Crystal; Case; Method; Remark; Mean polar displacement of Ti along a [Å]; Mean polar displacement of Ti along b [Å]; Mean polar displacement of Ti along c [Å]
potassium- and Ta-codoped perovskite CaTiO3 (1 K for Ca, 1 Ta for Ti, 8 f.u.); one quasi-random cell, stress-free, space group P1, pseudocubic axes a ≤ b ≤ c; LDA; "not checked against measurements; the perovskite cell's tilts and polarity may come from its cation order; includes local shifts around the defects"; 0.007; 0.005; 0.048
perovskite BaTiO3 with 2 K for Ba and 1 O vacancy in 8 formula units; lowest arrangement found, stress-free, space group Cm, pseudocubic axes a ≤ b ≤ c; r2SCAN+rVV10; "not checked against measurements; includes local shifts around the defects"; 0.096; 0.096; 0.114
a (001) superlattice of perovskite SrTiO3 and SrHfO3; 2 and 2 cation planes in turn, stress-free, space group Pmc21, pseudocubic axes a ≤ b; r2SCAN+rVV10; "not checked against measurements; omits the quantum motion that keeps real SrTiO3 non-polar"; 0.123; 0.123; 0.000
Sc-substituted rutile TiO2 (24-f.u. supercell, 2 Sc_Ti, 1 oxygen vacancy); lowest arrangement found, stress-free, space group P1, the ideal rutile cell's axes a ≤ b; PBEsol; "not checked against measurements; undoped rutile TiO2 comes out much too soft; includes local shifts around the defects"; 0.002; 0.008; 0.005
perovskite (BaTiO3)_8 containing 4 Ba-site Bi and 4 Ti-site Sc; one quasi-random cell, stress-free, space group Cc, pseudocubic axes a ≤ b ≤ c; r2SCAN+rVV10; "not checked against measurements; includes local shifts around the defects"; 0.060; 0.060; 0.299